* Ba3RuSb2O6 (P-3m1): OFR2 theoretical band gap 0.00 eV
* NaGaBr4 (Pnma), neutral Ga-on-Na antisite, 24-atom cell: HSE06 theoretical largest eigenvalue gap in the neighborhood of the Fermi level 4.080 eV, theoretical HOMO-LUMO energy gap ΔEHL 4.080 eV
* PtS4Se2Sn2, neutral Se vacancy (VSe) (next to 1 Pt and 2 Sn) in a sheet, 27-atom supercell: GGA-PBEsol (remark: doubtful) ionization potential (IP) 5.66 eV
* (110)-oriented monoclinic Pt3Si surface, film 13.6 angstroms in thickness: HSE06 theoretical band gap 0.00 eV
* tetragonal FeNb14W (No. 123), neutral Nb vacancy (VNb) (site 2 of 5), 32-atom supercell, referenced to the pure elements: HSE06 (remark: doubtful: it includes the strain energy of another functional's geometry) formation energy 2.29 eV
* (100)-oriented orthorhombic Co3GeNiSi surface (No. 31), film 3.7 angstroms in thickness: GGA-PBEsol DOS within ~0.2 eV of EF 1.162 states/eV per atom, spin polarization ratio near the Fermi energy -50.28 %, maximum local spin moment 1.388 μ_B
* U2W (I4/mmm), neutral U vacancy, 27-atom cell, W-rich: HSE06 (remark: doubtful: it includes the strain energy of another functional's geometry) formation energy 2.62 eV
* tetragonal Ag4LiZn4 (No. 139): GGA-PBEsol ΔHf -0.11 eV atom⁻¹
* monoclinic Ag7Cu2 (No. 12): r²SCAN DOS within ~0.2 eV of EF 0.258 states/eV per atom
* tetragonal Ag2CuPTe4 (No. 82), substitutional Zn impurity at the Cu site (ZnCu), 1 out of 4: HSE06 (remark: doubtful) theoretical largest eigenvalue gap in the neighborhood of the Fermi level 0.511 eV
* Fe5Rh, (100) film, about 13 Å thick, with Cu for the outermost Fe: GGA-PBEsol work function 4.52 eV
* (100)-oriented tetragonal GePdPt surface (No. 119), film 4.0 angstroms in thickness: HSE06 theoretical band gap 0.00 eV
* monoclinic Pt2Te3 (No. 12), substitutional Zn impurity at the Pt site (ZnPt) (next to 6 Te), 1 out of 12: r²SCAN substitutional energy 1.05 eV
* cubic AgInZr6 (No. 200), substitutional Mg impurity at the In site (MgIn), 1 out of 4: r²SCAN substitutional energy 1.60 eV
* (11-20)-oriented rhombohedral ordered InP0.8As0.2 surface (No. 166), film 7.7 angstroms in thickness: LDA work function 5.03 eV
* tetragonal CuMg2Sc2 (No. 139): PET-OMAD-S (machine-learned potential) V/N 20.3 Å³/atom